PET-MAD-S 1.6 (machine-learned potential) run on VWN2 (Amm2), +3% uniaxial strain along [001] finished: volume = 10 Å³/atom
GGA-PBE run on tetragonal ordered Sn₀.₅Si₀.₅C (#122) finished: volume = 13 Å³/atom
DFT-LDA run on trigonal Ni₂Al (#164) finished: volume = 11 Å³/atom
PBEsol+D3(BJ) run on GaTe (gallium monotelluride), 2D sheet, +3% uniaxial strain in its plane, at right angles to a shortest lattice vector, other dimensions held finished: ionization energy = 5.2 eV
PET-MAD-S 1.6 (machine-learned potential) run on tetragonal TaTiCN (#123), +1.8% shear strain between [001] and [100] finished: energy relative to the unstrained cell = 1.386 meV/atom, shear stress = 2.402 GPa
SevenNet-l3i5+D3(BJ) (machine-learned potential) run on monoclinic KNaH₂O₂ (#6) finished: energy of formation = -1.4 eV/atom
r²SCAN run on monoclinic TaNbV₂O₁₀ (#6) finished: static permittivity = 41
PET-OMAD-S (machine-learned potential) run on tetragonal Y₂BiO₂ (#139), +1.5% biaxial strain in the (001) plane (remark: without LO-TO splitting) finished: top optical phonon = 508 cm-1
PBE0 run on tetragonal ScTlTe₂ (#140) finished: calculated smallest direct gap = 2.416 eV
optB88-vdW run on trigonal WMoSe₂Te₂ (#156), at 1 GPa finished: mean electron mass = 0.46 m_e
rVV10 run on monoclinic ordered Sb₂S₁.₅Te₁.₅ (#12) finished: volume = 30 Å³/atom
MACE-MPA-0 (machine-learned potential) run on CuZnSn2O6 (R3) finished: volume = 12 Å³/atom
DFT-LDA run on cubic ScPb₂BiO₆ (#225) (remark: doubtful) finished: hole mass (harmonic mean over directions) = 1.941 m_e
GGA-PBEsol run on B1 tantalum(IV) carbide finished: density of states within about 0.2 eV of the Fermi level = 0.313 states/eV per atom, mean Fermi velocity = 9.604 10⁵ m/s
PET-MAD-S 1.6 (machine-learned potential) run on Pt6GeSi2 (P31m), +1.5% biaxial strain in the (0001) plane finished: volume = 15 Å³/atom
GGA-PBE run on orthorhombic WTiO₄ (#65), -4.5% biaxial strain in the (100) plane, other dimensions held finished: density of states within about 0.2 eV of the Fermi level = 0.561 states/eV per atom, energy relative to the unstrained cell = 96.31 meV/atom, mean in-plane stress, positive in tension = -34.42 GPa